Simulation summary

compound, space group, case, theory, remark, result
hexagonal Zr5GeSb3, "P63/mcm, #193", -, r2SCAN, -, atomic volume 21.2 Å3/atom
monoclinic TiO(SO4) (titanium(IV) oxysulfate), "C2/c, #15", (011) slab, r2SCAN+rVV10, -, specific surface energy 0.78 J/m^2
orthorhombic NaLiAu2Ge2(011) slab, "Imm2, #44", -, RPBE, "on the LiGe side of (011), next to Ge and Li", "Ea(H2(g) dissociative adsorption, RPBE) 0.88 eV; H2 dissociation TS energy (RPBE) 0.88 eV"
perovskite YMO, -, -, r2SCAN+U, -, O vacancy formation energy E_vac at the surface 3.79 eV
orthorhombic In12V3TcO28, "Imm2, #44", -, r2SCAN, -, atomic volume 12.1 Å3/atom
monoclinic Cs2SiB4O9, "C2, #5", gap: G0W0, "the Bethe-Salpeter equation (on r2SCAN's bands, from G0W0's gap)", -, calculated first bright exciton energy (based on the G0W0 gap) 7.72 eV
NiZnSb2, P-3m1, "(02-21) surface, no spin", r2SCAN, -, specific surface energy 0.59 J/m^2
tetragonal Ag3Hg2In3Te8, "P-4, #81", -, QSGW, -, calculated band gap Eg 0.90 eV